single Cl<sub>2</sub> molecule on suspended graphene with a one-ring hexavacancy whose 6 edge carbons are substituted by oxygen by r²SCAN+rVV10 (remark: r2SCAN+rVV10 missed its lab check on the few such cases measured; some fragments have no bond to the sheet; one such state, which may not be the lowest) => energy relative to the free gas (dissociated) 0.293 eV